Calculated properties

* amorphous Ga-Zn oxide (Ga:Zn = 2:1), O atom (bonded to 1 Ga and 2 Zn; 3.07 Å from the defect) at an O vacancy (charge 0; the missing O was bonded to 2 Ga and 1 Zn; nearest metals Ga at 1.5 Å, Ga at 1.6 Å, Zn at 1.6 Å, Zn at 3.7 Å and Ga at 3.8 Å): HSE06 on r2SCAN geometries (remark: such values missed their lab check; a learned potential made the glass; the sign means little, as η is near 1) ¹⁷O quadrupolar coupling constant C_Q 3.87 MHz
* O diffusion along the Σ11 (332)[1-10] symmetric tilt grain boundary in bcc Mo: PBEsol (remark: the same calculation in r2SCAN missed its lab check; the path in the bulk is nearly flat, and its top is unsure) activation energy difference relative to bulk diffusion, along the easiest direction 1.22 eV, activation energy in the easiest direction minus the bulk value, plus the segregation energy -1.34 eV
* Mg on Ga's site with added H near the interface of Al2O3 on GaN(0001), 0.6 Å into the GaN from interface 1, the Ga face, (0001), of GaN against Al2O3: r2SCAN (remark: one site in one model; not checked against measurements) binding energy of H referenced to interstitial H (5.1 Å into GaN), Fermi energy at the VBM of GaN, positive = bound 1.51 eV, E_bind(H) w.r.t. H_i 5.1 Å into GaN, positive if bound, EF = E_midgap of GaN 1.51 eV, H trapping energy relative to the H interstitial 5.1 Å into GaN (positive = bound), EF = EC of GaN 1.29 eV
* corundum (Al2O3), Tc dopant on an Al site, net spin 1 μB at charge +3 and 2 μB at charge +2: DD-r2SCAN (remark: such values missed their lab check) vertical emission energy for radiative electron capture at charge state +3 8.05 eV, vertical photoionization energy for hole emission from charge state +3 2.09 eV
* hydroxylated monoclinic ZrO2(-111), with 4.5 bridging OH per nm², Si atom (bonded to 2 Cl and Si, and to 2 O of the surface) of intact adsorbed Si2Cl6, coverage 0.75 per nm²: PBEsol ΔSCF on r2SCAN+rVV10 geometries (remark: its lab check passed, but had no case like this; partly dissociated, with a bond stretched by over 18%; a bond of the surface opens) binding energy Eb of the silicon 2p3/2 level with respect to the vacuum level of the surface without adsorbates (calibrated to one measured line) 106.80 eV
* zinc-blende GaSb (space group F-43m), Bi on Ga's site: r2SCAN+rVV10 number of unpaired electrons (q = +2) 0.0, number of unpaired electrons (q = +1) 1, number of unpaired electrons (q = 0) 0.0, local magnetic moment on the Bi atom in charge state +1, within its PAW sphere 0.00 μB
* the gas-phase protolysis TaH2Cp2F + HF → TaHCp2F2 + H2: transition-state theory with Eckart tunneling on ωB97M-V//ωB97X-D3(BJ) (remark: this method missed its lab check on rates) decadic logarithm of the fraction of reactive collisions in the infinite-pressure limit at 100 °C -11.2, decadic logarithm of the fraction of reactive collisions in the infinite-pressure limit at 200 °C -9.7, decadic logarithm of the fraction of reactive collisions in the infinite-pressure limit at 300 °C -8.7, decadic logarithm of the fraction of reactive collisions in the infinite-pressure limit at 400 °C -8.0
* one In atom on free-standing pristine monolayer h-BN, at 4% biaxial tension: HSE06+rVV10 on r2SCAN+rVV10 geometries (remark: the same calculation in r2SCAN+rVV10 missed its lab check) E_sheet + E_free atom − E_sheet+atom at the most stable site 0.33 eV, ETS (through-sheet penetration, free atom = 0) 7.51 eV
* cobalt on Si sites in the tetragonal WSi2(110) / Ti-terminated TiN(111) coincidence interface, one solute atom per 0.71 nm², matched at 4:9 surface cells, rotated by 0.2°, TiN strained by 1.2% and 0.4%: r2SCAN (remark: not checked against measurements; an idealized interface, with no sites tried inside the TiN; may not be fully relaxed; the conductor would break within itself first) energy change on moving a substitutional solute atom from bulk WSi2 to the TiN fracture surface 0.35 eV
* amorphous InGaZnO4 with 6.9 OH per nm², band of the Ga-F stretch of F bonded to Ga and W (mixed with the Zn-O stretch of OH bonded to two Zn; one mode per cell) at the reacting site after the step O-H* + WF6 → O-WF5* + HF, 1.2 nm² cell: PBEsol (remark: one small patch, and a learned potential made the glass; the product may have lower forms) mean bond length ⟨r⟩ of the stretching bonds 1.967 angstrom
* Ru (space group #194), interstitial B paired with interstitial H, 96-site supercell, 2.72 Å apart, sharing 2 host neighbours, B beside 6 Ru, H beside 6 Ru: RPBE on rescaled r2SCAN geometries (remark: not checked against measurements) binding energy Eb (positive values indicate an attractive interaction) -0.020 eV
* gaseous CuCl(NMe3), name: chloro(trimethylamine)copper: CCSD(T)//ωB97X-D3(BJ) (remark: not checked against measurements; the ion is at best metastable; a dipole-bound anion wouldn't show in this basis) AEA to a weakly bound anionic complex of fragments -0.62 eV
* N on O's site near the interface of amorphous Al2O3 on amorphous InGaZnO4, 6.6 Å into the amorphous InGaZnO4 from interface 2, at a site bonded to 2 Ga + 1 In + 1 Zn: HSE06 (remark: one site in one model; a metastable level; the glass itself may hold the carrier; includes a wider rearrangement of the stack; not converged with the cell's size; its depth differs with its charge; this method missed its lab check; includes rebonding) ε_vert(0→+1) − E_VBM(a-InGaZnO4) 0.10 eV, relaxation energy after the vertical transition from charge 0 to +1 1.77 eV, configuration coordinate displacement ΔQ for the +1/0 transition 22.5 amu^½ Å
* Ge- and Ti-codoped o-ZrO2 (Pca2₁), Ge at 6.25% and Ti at 6.25% of the cation sublattice, stress-free, one quasi-random Zr28Ge2Ti2O64 cell, uniform polarization reversal with the polar and spacer layers swapping roles: HSE06 on r2SCAN+rVV10 geometries (remark: the polar phase is strongly distorted) calculated bandgap (at the transition state) 4.8 eV
* bare (0001) face of beta-Si3N4, surface N atom (bonded to 2 Si, and to Pt of the adsorbate; 0.3 Å below the adsorbate-free surface's top heavy atom) beside reacted Pt(MeCp)Me3 (split into C9H15Pt (on N and Si) and H (on N)), coverage 0.67 per nm²: r2SCAN ΔSCF on r2SCAN+rVV10 geometries (remark: its lab check passed, but had no case like this; the surface is metastable, as it has a lower form; other products may be lower) binding energy Eb of the nitrogen 1s level with respect to the vacuum level of the surface without adsorbates (calibrated to one measured line) 401.71 eV, N 1s relative binding energy (substrate line set to zero) -0.93 eV, initial-state contribution to the N 1s core-level shift relative to the substrate peak -0.64 eV, final-state relaxation term in BE(N 1s) − BE(substrate N 1s) -0.29 eV
* non-crystalline SiOCN with 11 atom % H (represented by Si40O40N18C10H14), reaction Si-O + H2S → Si-SH + H-O of one molecule with one Si-O bond, at one 1.61 Å bond picked as typical, with the attacked Si bonded to 2 O, 1 N and 1 C, and the leaving O to 2 Si at an angle of 152° to the bond, before the molecule comes: r2SCAN+rVV10 (remark: the glass is a bond-switching model) Bader charge on Si at the site of attack 3.11 e, net Bader charge on the departing O -1.64 e
* BN (space group #216), Be dopant on a B site next to a Si dopant on a B site, in its lowest form at each charge: HSE06 (remark: not checked against measurements) P_min (q = 0), lowest principal value of the elastic dipole tensor Pij (P > 0 for expansion) 21.1 eV, intermediate eigenvalue of the elastic dipole tensor in charge state 0 (positive for lattice expansion) 23.0 eV, largest eigenvalue of the defect force-dipole tensor at charge 0 (positive when the defect expands the lattice) 24.2 eV
* 2H-MoS2 (space group #194), O dopant on a S site next to a Ti dopant on a Mo site, 2H polytype, at the measured lattice, charge 0: r2SCAN (remark: such values missed their lab check, which had only other elements) initial-state S 2p BE shift vs. pristine bulk (one atom, 2.4 Å from defect center) -0.65 eV, Mo 3d core-electron binding energy shift ΔCEBE referenced to defect-free bulk (initial-state model, mean of 2 atoms at a distance of 2.4 Å from the defect centre) 0.04 eV, S 2p core-electron binding energy shift ΔCEBE referenced to defect-free bulk (initial-state model, mean of 2 atoms at a distance of 2.7 Å from the defect centre) -0.52 eV, S 2p core-electron binding energy shift ΔCEBE referenced to defect-free bulk (initial-state model, mean of 2 atoms at a distance of 3.2 Å from the defect centre) -0.51 eV, Mo 3d core-electron binding energy shift ΔCEBE referenced to defect-free bulk (initial-state model, mean of 2 atoms at a distance of 3.4 Å from the defect centre) -0.20 eV, S 2p core-electron binding energy shift ΔCEBE referenced to defect-free bulk (initial-state model, mean of 2 atoms at a distance of 3.4 Å from the defect centre) -0.17 eV
* thermal atomic layer deposition of Mo5Si3 from Mo(CO)6, followed by Si2Cl6 and then H2, on the Si-terminated Mo5Si3(110) surface, doses: 10 Pa for 2 s then 100 Pa for 10 s then 100 Pa for 10 s, with 5 s purges: a mean-field microkinetic model on optB88-vdW//rev-vdW-DF2 (worse than guessing on published processes) (remark: this model missed its lab check; growth from the precursor alone may be false; the model has no sink for the precursor's carbon, so any that stays limits growth; unlimited, CVD-like growth from an endless supply of gas, off the film's composition) net Mo atom uptake per ALD cycle at 400 °C 0.99 atoms/nm², net Si atom uptake per ALD cycle at 400 °C 0.00 atoms/nm²
* HfO2:Tb (6.25 cat%) in the monoclinic P21/c phase with compensating V_O on 1.56% of sites, stress-free, one quasi-random Hf30Tb2O63 cell: PBEsol (remark: not checked against measurements) relative energy with respect to the ferroelectric Pca2_1 phase -49.0 meV per formula unit
* amorphous SiO2 with 4.1 OH/nm², reaction O-H* + O-Mn(C5H5)* → (O)2Mn* + CpH (later ligand exchange; following O-H* + MnCp2 → O-Mn(C5H5)* + CpH; the grafted Mn is bonded to one O and one OH of the surface), 1.45 nm² cell: ωB97M-V//r2SCAN+rVV10 (remark: not checked against measurements; one patch of a glass that a learned potential made) ΔE_rxn (separated products) 1.40 eV, ΔE_rxn (adsorbed products, before desorption) 0.11 eV, desorption energy of the volatile product 1.30 eV
* gaseous Ni(PF3)2, name: bis(trifluorophosphine)nickel: B2GP-PLYP-D3(BJ)//ωB97X-D3(BJ) (remark: not checked against measurements; the double hybrid and the other functionals disagree; spin-contaminated; this method's vertical and adiabatic electronic energies are in an impossible order, so at least one is poor) adiabatic electron affinity -0.36 eV
* O-vacancy–2H complex near the interface of a SiO2 overlayer on the polar GaN faces, 0.7 Å into the amorphous SiO2 from interface 1, the Ga face, (0001), of GaN against SiO2: HISS (remark: one site in one model; one charge is only metastable; the passivant doesn't stay bonded at the defect; the same calculation in HSE06 missed its lab check) ε(+3/+2) − E_VBM, GaN -0.54 eV
* amorphous In-Zn oxide (In:Zn = 2:1), In atom (neighbours O at 2.13, 2.14, 2.18, 2.23 and 2.24 Å; H at 1.95 Å; nearest metal Zn at 3.29 Å; 1.95 Å from the defect) at an O vacancy holding one H (charge -1; as H on metal; the missing O was bonded to 4 In; nearest metals In at 2.0 Å, In at 2.2 Å, In at 2.3 Å, In at 2.6 Å and Zn at 3.5 Å): r2SCAN ΔSCF (remark: not checked against measurements; a learned potential made the glass; it may ionize in a larger cell; metals trap two of the electrons, and in HSE06 such forms are almost never as stable as charge +1; without the cell's charged background, about 0.2 eV higher per unit of positive charge) ΔEB(In 3d) with respect to the pristine-film In average -0.20 eV
* a free-standing (001) film of 6 cation layers cut from polar orthorhombic (Pca21) HfO2, polar axis c, with 1 H2O taken up on each face per 26 Å² cell, faces named by its polarization as cut: PBEsol on r2SCAN+rVV10 geometries (remark: the same calculation in r2SCAN+rVV10 missed its lab check; the film left that phase as it relaxed, and what it became depends on the search; rough, as the bare film leaves this phase) average adsorption energy E_ads per H2O molecule, referenced to the clean slab (negative if favourable) -1.769 eV
* Ni(111) + adatom, reaction Ni* + HCOOH(g) → Ni(HCOO)(g) + 0.5 H2(g) at the added Ni atom (originally bonded to 3 Ni), 1.30 nm² cell: r2SCAN+rVV10 (remark: not checked against measurements) net reaction energy per atom removed 2.03 eV
* pristine Ta(110), ordered monolayer of the amine C4H11N (R-NH2 → RNH2*, R = butyl), 3.72 molecules per nm², 2 per cell: r2SCAN+rVV10 on rev-vdW-DF2 geometries (remark: this kind of calculation missed its lab check; such changes were mostly too negative) Φ_coated − Φ_uncoated -2.77 eV
* gas-phase formation of WClF4 and HCl from WCl2F3 and HF by protonolysis: PW6B95-D3(BJ)//ωB97X-D3(BJ) (remark: the same calculation in ωB97M-V missed its lab check on transition metals' reaction enthalpies; strong spin-orbit coupling is left out) enthalpy of reaction at 298 K -5.1 kJ/mol
* WC (space group P-6m2), WC-type structure, in uniaxial strain normal to (0001), lateral lattice held: RPBE (remark: not checked against measurements; in r2SCAN an instability sets in before the peak) ideal strength with lateral strains fixed at zero (first peak in true stress) 100.7 GPa, nominal tensile strain at the stress maximum 27 %
* GaN(0001), with three F for every four top Ga atoms, after replacing 3.8 N per nm² by 3 F each, reaction N(surface) + 3/2 F2(g) → 3 F(surface) + 1/2 N2(g), 1.05 nm² cell: r2SCAN+rVV10 (remark: not checked against measurements; a rebuilt layer, which a real surface needn't reach; the polar slab has an unscreened field) coverage-averaged reaction energy, 0 → this coverage -10.40 eV
* Ir atom inserted into amorphous CaMgSi2O6, charge +1, mean over cells: DD-PBE0 on r2SCAN geometries (remark: not checked against measurements; a learned potential made the glass) Em for migration 10 Å away from the lowest-energy site 3.21 eV
* bare h-La2O3(0001), C atom (bonded to 3 H and O) of intact adsorbed MeOH, coverage 0.83 per nm²: PBEsol ΔSCF on r2SCAN+rVV10 geometries (remark: its lab check passed, but had no case like this; at best metastable, as a reacted form is lower; a little less sure, as it converged slowly) binding energy Eb of the carbon 1s level with respect to the vacuum level of the surface without adsorbates (calibrated to one measured line) 291.04 eV